First-principles data

tetragonal O4PbZr [No. 88]
functional: r²SCAN
electron effective mass: 0.41 m₀

trigonal Be3Hg3S4Se2 [No. 156]
functional: HSE06
electron effective mass: 0.13 m₀

cubic Ag4F3H [No. 221]
functional: r²SCAN
electron effective mass: 0.46 m₀

tetragonal CaTa2O6 (calcium metatantalate) [No. 123]
functional: WC
remark: doubtful
electron effective mass: 0.41 m₀

rhombohedral AuNSr2 [No. 166]
functional: HSE06
electron effective mass: 0.19 m₀

Fr2Li2Hg2Te3Se [C2]
functional: r²SCAN
electron effective mass: 0.14 m₀

Mg2CdZnTe4 [Pmm2]
functional: WC
electron effective mass: 0.12 m₀

trigonal Br6HgInNa [No. 149]
functional: r²SCAN
electron effective mass: 0.34 m₀